## rock-salt cadmium selenide, Co on the Cd site, site fraction 1/16
SevenNet-0 (machine-learned potential) results
substitution energy: 1.4 eV

## Mg₂AuZn₃ (R3̄m, #166)
LDA results
remark: doubtful: it includes the strain energy of another functional's geometry
formation energy: -0.3 eV per atom

## GaAl₆P₃As₄ (C2/m, #12)
HISS results
density of states within about 0.4 eV of the Fermi level: 0.281 states/eV per atom

## Rb₃O₄F(100) surface (I4/mmm, #139), 10.1-Å-thick slab
SevenNet-l3i5 (machine-learned potential) results
surface energy: 0.3 J/m²